Computed values

| formula | symmetry | system | method | remark | resonance frequency for phonon scattering [THz] |
|---|---|---|---|---|---|
| B4 ZnO | - | Mg_Zn, uncharged | r2SCAN + T-matrix | not checked against measurements | 5.5 |
| zinc-blende GaP | F-43m | O on P's site, charge +1 | HSE06 (partly with r2SCAN force constants) + T-matrix | not checked against measurements; the defect's scattering is probably a little low; a weak resonance can come from the cell's size | 2.0 |
| 4H-SiC | #186 | Mn_Si, +1 charge state with 2 unpaired electrons, at the Si k site of the 4H polytype | r2SCAN + T-matrix | not checked against measurements; the defect's scattering is probably a little low; a weak resonance can come from the cell's size; leaves out scattering by the defect's spin or reorientation | 6.4 |
| ZnInGaO4 | #160 | vacancy on O's site, ordered structure, O site coordinated by 1 Ga and 3 In, neutral charge state | HSE06 (partly with r2SCAN force constants) + T-matrix | not checked against measurements; the real, disordered material conducts heat much less well; a lower structure may have been missed; this charge state may not be the stable one | 2.1 |
| ZB InAs | - | vacancy on As's site, q = +3 | PBEsol (partly with r2SCAN force constants) + T-matrix | not checked against measurements; the defect's scattering is probably a little low; a weak resonance can come from the cell's size; the host's gap nearly or wholly closes in this functional; a lower structure may have been missed; this charge state may not be the stable one | 2.2 |
| zinc-blende AlP | #216 | Be_Al, q = -1 | r2SCAN + T-matrix | not checked against measurements; the defect's scattering is probably a little low; a weak resonance can come from the cell's size | 6.5 |
| zinc-blende BP | F-43m | Sb on B's site, charge +2 | HSE06 (partly with r2SCAN force constants) + T-matrix | not checked against measurements; from a small supercell, whose images affect the defect strongly | 3.8 |
| diamond cubic Si | #227 | N_i, q = +1 | HSE06 (partly with r2SCAN force constants) + T-matrix | not checked against measurements; from a small supercell, whose images affect the defect strongly | 2.4 |
| wurtzite GaN | P63mc | interstitial Ni, charge +2, 2 unpaired electrons | HSE06 (partly with r2SCAN force constants) + T-matrix | not checked against measurements; the defect's scattering is probably a little low; a weak resonance can come from the cell's size; leaves out scattering by the defect's spin or reorientation | 3.7 |
| wurtzite AlN | #186 | O_i, uncharged | HSE06 (partly with r2SCAN force constants) + T-matrix | not checked against measurements | 5.0 |
| beta-Si3N4 | #176 | Ge_Si, uncharged | PBEsol (partly with r2SCAN force constants) + T-matrix | not checked against measurements; this method makes the pure crystal's conductivity far too high | 5.0 |
| monoclinic Ga2O3 | - | Fe_i, q = +1, 3 unpaired spins | HSE06 (partly with r2SCAN force constants) + T-matrix | not checked against measurements; the defect's scattering is probably a little low; a weak resonance can come from the cell's size; leaves out scattering by the defect's spin or reorientation; rough, as an atom is too loosely held to be harmonic | 1.6 |
| B1 MgO | - | Ge_Mg, uncharged | HSE06 (partly with r2SCAN force constants) + T-matrix | not checked against measurements | 4.4 |
| diamond (C) | - | Rh_C, q = +1 | HSE06 (partly with r2SCAN force constants) + T-matrix | not checked against measurements; from a small supercell, whose images affect the defect strongly | 6.1 |
| zinc-blende GaAs | - | H_As, q = -2, off-site relaxation to a geometry resembling H_i + neighboring vacancy | r2SCAN + T-matrix | not checked against measurements; the defect's scattering is probably a little low; a weak resonance can come from the cell's size; rough, as an atom is too loosely held to be harmonic | 0.84 |
| alpha-BeO | - | Ga_Be, q = +1 | PBEsol (partly with r2SCAN force constants) + T-matrix | not checked against measurements; the defect's scattering is probably a little low; a weak resonance can come from the cell's size | 5.0 |
| diamond-cubic Ge | Fd-3m | interstitial P, charge +1 | HSE06 (partly with r2SCAN force constants) + T-matrix | not checked against measurements; from a small supercell, whose images affect the defect strongly | 1.1 |
| cubic BN | - | As_B, net charge: +1, unpaired electrons: 1 | r2SCAN + T-matrix | not checked against measurements; the defect's scattering is probably a little low; a weak resonance can come from the cell's size; leaves out scattering by the defect's spin or reorientation | 7.7 |
| zinc-blende Ge0.5Si0.5 | - | Bi_Si, ordered host, defect in charge state +1 | HSE06 (partly with r2SCAN force constants) + T-matrix | not checked against measurements; from a small supercell, whose images affect the defect strongly; the real, disordered material conducts heat much less well | 1.8 |
| zinc-blende ZnSe | F-43m | Be on Zn's site, neutral | PBEsol (partly with r2SCAN force constants) + T-matrix | not checked against measurements; a lower structure may have been missed; this charge state may not be the stable one | 3.0 |
| alpha-Al2O3 | R-3c | Se on O's site, neutral | r2SCAN + T-matrix | not checked against measurements | 4.1 |
| zinc-blende InP | - | Te_P, q = +1 | HSE06 (partly with r2SCAN force constants) + T-matrix | not checked against measurements; the defect's scattering is probably a little low; a weak resonance can come from the cell's size | 1.5 |